formula; space group; case; functional; electron affinity [eV]
C13H13AgN4O3S; P-1; (-111) surface, ending in H (out of C2H) over O (out of OH), half a plane of C2H2, H (out of OH), 2 C (out of C2H) and H, from the bulk band edges; r²SCAN+rVV10; 3.48
Ti2FeNiSb2; R3m; (10-11) surface, ending in Ti over Sb and Fe, from the bulk band edges; r2SCAN meta-GGA; 2.63
Zr2Ru3Sb2; R3m; (10-11) surface, ending in half a plane of Sb over Zr, from the bulk band edges; HSE06 hybrid DFT; 2.50
(100) Nb3Cs2O5Cl7 surface; No. 15; top layer Cs, then 3 Cl, from the bulk band edges; r²SCAN+rVV10; 3.92
arsenic dioxide (AsO2); No. 62; (101) surface plane, top layer As, then 2 O, from the bulk band edges; r²SCAN+rVV10; 3.40
Cu3VSe4; P-43m; (110) surface, ending in half a plane of Cu2Se2 over CuVSe2, from the bulk band edges; r2SCAN meta-GGA; 3.62
(2-10) W2CuLi2O8 surface; No. 2; top layer O (out of CuO4), then Li (out of LiO2), 2 O (out of LiO2), W, CuO3 (out of CuO4) and W, from the bulk band edges; HSE06 hybrid DFT; 4.75
(010) δ-manganese orthogermanate surface; -; top layer O, then Mn, from the bulk band edges; HSE06 hybrid DFT; 2.94
Ca2BiO4; Fd-3m; (111) surface, ending in half a plane of Ca over Bi, from the bulk band edges; r2SCAN meta-GGA; 3.17
(001) AlMnF5 surface; No. 63; top layer a half layer of Mn, then 2 F, from the bulk band edges; HSE06 hybrid DFT; 2.32
(110) Sn2CaSrO6 surface; No. 31; top layer Sr (out of SrO), then O, O (out of SrO) and O, from the bulk band edges; HSE06 hybrid DFT; 3.45
(01-11) ScFe2F9 surface; No. 164; top layer a half layer of F, then Fe2ScF6, from the bulk band edges; r²SCAN+U; 6.33